{"formula": "RaGa2SiSe6", "sg": "P1, No. 1", "case": "neutral H_{i}, 30-atom cell, from the pure elements", "xc": "r2SCAN", "formation enthalpy [eV]": 2.2}
{"formula": "Sn3GeSi2", "sg": "Cm, No. 8", "case": "neutral V_{Sn} (site 3 of 6), 36-atom cell, from the pure elements", "xc": "HSE06", "remark": "doubtful: it includes the strain energy of another functional's geometry", "formation enthalpy [eV]": 2.7}
{"formula": "AuSnAs", "sg": "P1, No. 1", "case": "neutral As_{Au}, 36-atom cell, from the pure elements", "xc": "r2SCAN", "formation enthalpy [eV]": 1.2}
{"formula": "SnGeSi10", "sg": "P3m1, No. 156", "case": "neutral V_{Ge}, 48-atom cell, from the pure elements", "xc": "r2SCAN", "formation enthalpy [eV]": 3.5}
{"formula": "Hf4NbCN4", "sg": "Cm, No. 8", "case": "neutral V_{N} (site 4 of 4), 30-atom cell, from the pure elements", "xc": "PBEsol", "formation enthalpy [eV]": 3.4}
{"formula": "TaAu5", "sg": "P4/mmm, No. 123", "case": "neutral V_{Au} (site 3 of 3), 24-atom cell, Au-rich", "xc": "LDA", "remark": "doubtful: it includes the strain energy of another functional's geometry", "formation enthalpy [eV]": 2.2}
{"formula": "Co5Pt7", "sg": "Cm, No. 8", "case": "neutral H_{i}, 36-atom cell, Pt-rich", "xc": "PBEsol", "formation enthalpy [eV]": 0.3}
{"formula": "PtNi2CuAl4", "sg": "Pmmm, No. 47", "case": "neutral Cu_{Ni} (site 2 of 2), 32-atom cell, from the pure elements", "xc": "PET-OMat-S (machine-learned potential)", "formation enthalpy [eV]": 0.9}